Computed values

Q: What does GGA-PBEsol give for Ga on Al's site in wurtzite AlN (P63mc) (neutral)?
A: The distance from Ga to N (the 3 nearest N) is 1.94 Å, the stretching force constant between Ga and N (the 3 nearest N) is 8.2 eV/Å², the distance from Ga to N (the 4th nearest N) is 1.95 Å and the stretching force constant between Ga and N (the 4th nearest N) is 7.4 eV/Å².

Q: What does GGA-PBEsol give for GaN?
A: The distance from Ga to N (the 4 nearest N) is 1.95 Å and the stretching force constant between Ga and N (the 4 nearest N) is 7.9 eV/Å².